{"compound": "MnCr2Se3S", "space_group": "Cm", "method": "r2SCAN", "energy above hull [meV/atom]": 30, "cohesive energy [eV/atom]": 3.89, "density [g/cm³]": 5.12}